Calculated properties

Task: estimate the ωB97M-V//r2SCAN+rVV10 result for adsorbed CH3 on alpha-quartz SiO2(0001), 9.7 geminal SiOH/nm² (molecular adsorbate, areal density 0.70 nm⁻²) (remark: the same calculation in r2SCAN+rVV10 missed its lab check).
Answer: adsorption energy, defined as E(adsorbate/surface) − E(surface) − E(free adsorbate) -0.18 eV

Task: estimate the ωB97M-V//r2SCAN+rVV10 result for RuO4 adsorbed on a β-Si3N4(0001) surface terminated with 6.0 OH nm⁻² and 6.0 NH nm⁻² (molecular adsorbate, areal density 0.67 nm⁻²) (remark: not checked against measurements; the surface is metastable, as it has a lower form).
Answer: adsorption energy, defined as E(adsorbate/surface) − E(surface) − E(free adsorbate) -0.47 eV